Sr2Zn2In2Al3Ga [C2], on the lattice of Sr2Zn2In2Cd3Ga
functional: PET-OMat-S (machine-learned potential)
remark: without LO-TO splitting
highest zone-center phonon: 247 cm⁻¹

InGa<sub>3</sub>As<sub>2</sub>Sb<sub>2</sub> [Amm2, no. 38], at 6 gigapascals
functional: GGA-PBEsol
remark: without LO-TO splitting
highest zone-center phonon: 262 cm⁻¹

Cd<sub>3</sub>Hg<sub>2</sub>S<sub>4</sub>Te [Imm2, no. 44]
functional: HSE
calculated band gap: 0.7 eV

tetragonal WO<sub>3</sub> [P4/ncc, no. 130]
functional: r²SCAN
remark: doubtful
lowest optical phonon at the zone centre (negative if imaginary): -132.0 cm⁻¹

Ti<sub>2</sub>V<sub>3</sub>Ni [R-3m, no. 166]
functional: WC
density of states within about 0.2 eV of the Fermi level: 0.967 states/eV per atom

Hf<sub>4</sub>GaSi [I422, no. 97]
functional: r²SCAN
formation energy: -0.6 eV per atom

Hf5ZrO3 [P31m]
functional: vdW-DF
calculated band gap: 0.0 eV

MgPb<sub>3</sub>O<sub>4</sub> [P-43m, no. 215]
functional: HSE
volume: 19 Å³ per atom

SnPbTi2O6 [I4mm]
functional: LDA
remark: doubtful: it relaxed to a cell whose proportions differ from the given one's by over 8%
electron effective mass: 0.81 electron masses

W2MoAl [P42/mmc]
functional: EAM (force field)
shear modulus (Hill average): 115.9 GPa
Young's modulus (Hill average): 304.4 GPa
elastic constant C11: 488.9 GPa
elastic constant C12: 171.6 GPa
elastic constant C13: 166.6 GPa
elastic constant C33: 453.6 GPa

Si<sub>5</sub>C [P-6m2, no. 187]
functional: HISS
calculated band gap: 0.0 eV

Y<sub>2</sub>VPO<sub>8</sub> [I-4m2, no. 119]
functional: GGA-PBEsol
formation energy: -3.1 eV per atom